Q: What does DFT-r2SCAN give for a Zn atom (bonded to 5 O; to 4 O without the defect; 2.74 Å from the defect) at interstitial H (charge -1; as a hydroxyl; nearest metals Zn at 2.5 Å, Zn at 2.6 Å, Zn at 2.7 Å, Zn at 2.8 Å and Zn at 2.9 Å) in amorphous Ga-Zn oxide (Ga:Zn = 1:5) (remark: not checked against measurements; a learned potential made the glass; metals trap two of the electrons, and in HSE06 such forms are almost never as stable as charge +1; includes a lasting rearrangement of the glass; without the cell's charged background, about 0.2 eV higher per unit of positive charge; with the core hole its sign may differ)?
A: The Zn 1s binding energy shift without final-state effects, relative to the Zn average in the defect-free film is -0.33 eV and the initial-state contribution to the Zn 1s binding energy shift, referenced to the same atom with no defect present is -0.35 eV.

Q: What does DFT-r2SCAN give for a Zn atom (bonded to 4 O; 2.39 Å from the defect) (the higher in shift of 2 such) at interstitial H (charge -1; as a hydroxyl; nearest metals Zn at 2.4 Å, Zn at 2.4 Å, Zn at 2.5 Å, In at 2.5 Å and In at 3.1 Å) in amorphous In-Zn oxide (In:Zn = 5:1) (remark: not checked against measurements; a learned potential made the glass; metals trap two of the electrons, and in HSE06 such forms are almost never as stable as charge +1; includes a lasting rearrangement of the glass; without the cell's charged background, about 0.2 eV higher per unit of positive charge; with the core hole its sign may differ)?
A: The Zn 1s binding energy shift without final-state effects, relative to the Zn average in the defect-free film is 0.03 eV and the initial-state contribution to the Zn 1s binding energy shift, referenced to the same atom with no defect present is -0.16 eV.

Task: estimate the DFT-r2SCAN result for a Zn atom (neighbours O at 1.95, 1.97 and 2.12 Å; H at 1.57 Å; nearest metal Zn at 2.79 Å; 1.57 Å from the defect) at interstitial H (charge -1; as H on metal; nearest metals Zn at 1.6 Å, Zn at 1.9 Å, Zn at 2.7 Å, Ga at 2.9 Å and Zn at 3.3 Å) in a-In–Ga–Zn–O with cation ratio In:Ga:Zn = 1:3:6 (remark: not checked against measurements; a learned potential made the glass; usually not the lowest form at this charge; includes a lasting rearrangement of the glass; without the cell's charged background, about 0.2 eV higher per unit of positive charge; with the core hole its sign may differ).
Answer: Zn 1s binding energy shift without final-state effects, relative to the Zn average in the defect-free film 0.47 eV and initial-state contribution to the Zn 1s binding energy shift, referenced to the same atom with no defect present 0.01 eV

Q: What does DFT-r2SCAN give for a Zn atom (bonded to 4 O; 3.52 Å from the defect) at an O vacancy (charge 0; the missing O was bonded to 3 In and 1 Zn; nearest metals Zn at 1.7 Å, In at 2.0 Å, In at 2.2 Å, In at 2.8 Å and Zn at 3.0 Å) in a-In–Ga–Zn–O with cation ratio In:Ga:Zn = 5:1:3 (remark: not checked against measurements; a learned potential made the glass; it may ionize in a larger cell; with the core hole its sign may differ)?
A: The Zn 1s binding energy shift without final-state effects, relative to the Zn average in the defect-free film is -0.20 eV and the initial-state contribution to the Zn 1s binding energy shift, referenced to the same atom with no defect present is 0.05 eV.

Task: estimate the DFT-r2SCAN result for a Zn atom (bonded to 4 O; 3.82 Å from the defect) at interstitial H (charge -1; as H on metal; nearest metals Zn at 1.7 Å, In at 1.9 Å, Zn at 2.2 Å, Zn at 3.3 Å and In at 3.5 Å) in a-In–Ga–Zn–O with cation ratio In:Ga:Zn = 5:1:6 (remark: not checked against measurements; a learned potential made the glass; usually not the lowest form at this charge; without the cell's charged background, about 0.2 eV higher per unit of positive charge; with the core hole its sign may differ).
Answer: Zn 1s binding energy shift without final-state effects, relative to the Zn average in the defect-free film 0.28 eV and initial-state contribution to the Zn 1s binding energy shift, referenced to the same atom with no defect present -0.09 eV

Q: What does DFT-r2SCAN give for a Zn atom (with a share of the trapped electrons; neighbours O at 1.94, 1.96 and 2.25 Å; nearest metal Zn at 2.42 Å; 1.64 Å from the defect) at an O vacancy (charge 0; the missing O was bonded to 2 Ga and 2 Zn; nearest metals Zn at 1.6 Å, Zn at 1.6 Å, Ga at 1.9 Å, Ga at 2.5 Å and Ga at 3.5 Å) in non-crystalline Ga-Zn oxide of metal composition Ga:Zn = 2:1 (remark: not checked against measurements; a learned potential made the glass; with the core hole its sign may differ)?
A: The Zn 1s binding energy shift without final-state effects, relative to the Zn average in the defect-free film is 0.95 eV and the initial-state contribution to the Zn 1s binding energy shift, referenced to the same atom with no defect present is 0.38 eV.

Task: estimate the DFT-r2SCAN result for a Zn atom (bonded to 4 O; 3.88 Å from the defect) at an O vacancy (charge +2; the missing O was bonded to 4 Zn; nearest metals Zn at 1.9 Å, Zn at 2.0 Å, Zn at 2.2 Å, Zn at 2.5 Å and Zn at 3.4 Å) in a-In–Ga–Zn–O with cation ratio In:Ga:Zn = 1:1:4 (remark: not checked against measurements; a learned potential made the glass; includes a lasting rearrangement of the glass; without the cell's charged background, about 0.2 eV higher per unit of positive charge; with the core hole its sign may differ).
Answer: Zn 1s binding energy shift without final-state effects, relative to the Zn average in the defect-free film -0.03 eV and initial-state contribution to the Zn 1s binding energy shift, referenced to the same atom with no defect present 0.22 eV

Q: What does DFT-r2SCAN give for a Zn atom (bonded to 4 O; 3.77 Å from the defect) at interstitial H (charge +1; as a hydroxyl; nearest metals Ga at 2.5 Å, Zn at 2.5 Å, Zn at 2.8 Å, Ga at 3.0 Å and Zn at 3.3 Å) in non-crystalline Ga-Zn oxide of metal composition Ga:Zn = 1:2 (remark: not checked against measurements; a learned potential made the glass; includes a lasting rearrangement of the glass; without the cell's charged background, about 0.2 eV higher per unit of positive charge; with the core hole its sign may differ)?
A: The Zn 1s binding energy shift without final-state effects, relative to the Zn average in the defect-free film is -0.46 eV and the initial-state contribution to the Zn 1s binding energy shift, referenced to the same atom with no defect present is 0.07 eV.

Q: What does DFT-r2SCAN give for a Zn atom (bonded to 4 O; 2.78 Å from the defect) at interstitial H (charge +1; as a hydroxyl; nearest metals In at 2.6 Å, In at 2.7 Å, In at 2.7 Å, Zn at 2.8 Å and In at 2.9 Å) in non-crystalline In-Zn oxide of metal composition In:Zn = 2:1 (remark: not checked against measurements; a learned potential made the glass; includes a lasting rearrangement of the glass; without the cell's charged background, about 0.2 eV higher per unit of positive charge; with the core hole its sign may differ)?
A: The Zn 1s binding energy shift without final-state effects, relative to the Zn average in the defect-free film is 0.34 eV and the initial-state contribution to the Zn 1s binding energy shift, referenced to the same atom with no defect present is 0.04 eV.

Q: What does DFT-r2SCAN give for a Zn atom (bonded to 4 O; 3.28 Å from the defect) at interstitial H (charge +1; as a hydroxyl; nearest metals Ga at 2.4 Å, Ga at 2.6 Å, In at 2.8 Å, In at 3.1 Å and Zn at 3.3 Å) in low-density non-crystalline InGaZnO4 (mass density 5.24 g/cm³) (remark: not checked against measurements; a learned potential made the glass; includes a lasting rearrangement of the glass; without the cell's charged background, about 0.2 eV higher per unit of positive charge; with the core hole its sign may differ)?
A: The Zn 1s binding energy shift without final-state effects, relative to the Zn average in the defect-free film is 0.51 eV and the initial-state contribution to the Zn 1s binding energy shift, referenced to the same atom with no defect present is 0.12 eV.

Q: What does DFT-r2SCAN give for a Zn atom (neighbours O at 1.92, 1.93, 2.03 and 2.06 Å; nearest metal In at 3.12 Å) in non-crystalline In-Zn oxide of metal composition In:Zn = 1:1 (defect-free, melt-quenched sample 7) (remark: not checked against measurements; a learned potential made the glass)?
A: The Zn 1s binding energy shift without final-state effects, relative to the Zn average in the defect-free film is -0.09 eV.

Q: What does DFT-r2SCAN give for a Zn atom (bonded to 4 O; 3.98 Å from the defect) at an O vacancy holding one H (charge +1; as H on metal; the missing O was bonded to 1 In and 3 Zn; nearest metals Zn at 1.9 Å, Zn at 1.9 Å, In at 2.4 Å, Zn at 2.8 Å and In at 3.0 Å) in amorphous In-Zn oxide (In:Zn = 1:2) (remark: not checked against measurements; a learned potential made the glass; includes a lasting rearrangement of the glass; without the cell's charged background, about 0.2 eV higher per unit of positive charge; with the core hole its sign may differ)?
A: The Zn 1s binding energy shift without final-state effects, relative to the Zn average in the defect-free film is 0.33 eV and the initial-state contribution to the Zn 1s binding energy shift, referenced to the same atom with no defect present is -0.12 eV.